First-principles data

* Heusler HfRu2Sn: LDA V/N 16 Å³/atom
* ZrSi2O6 (C2/m, #12): r2SCAN static dielectric constant κ 25